Computed values

(10-11) BaCd2P2 surface in P-3m1, No. 164, slab thickness = 3.4 Å by PBE+D4 => ionization energy 3.8 eV